Calculated properties

Calculations on manganese palladium oxide (MnPd3O6) in Cmmm with DFT-HSE06 yield a computed direct band gap of 1.03 eV.
Calculations on C10H14N8O5 in Pmmn with r2SCAN+rVV10 yield an E above hull of 114 meV per atom, an atomisation energy per atom of 4.81 eV per atom and a volumetric mass density of 1.83 g/cm3.
With DFT-HSE06, we obtain for calcium manganese hafnium oxide (CaMn2HfO6) in R3 a largest unsigned sphere-projected magnetic moment among manganese sites of 4.09 μ_B.
Calculations on strontium zinc antimonide (SrZnSb2) in Pnma with r2SCAN+rVV10 yield a Zn 3d PDOS per atom integrated over occupied states of 10, a band center ε_3d − E_F of occupied Zn states of -7.90 eV, a Sb 5s PDOS per atom integrated over occupied states of 1.8, a band center ε_5s − E_F of occupied Sb states of -9.33 eV, a Sb 5p PDOS per atom integrated over occupied states of 4.2 and a band center ε_5p − E_F of occupied Sb states of -2.64 eV.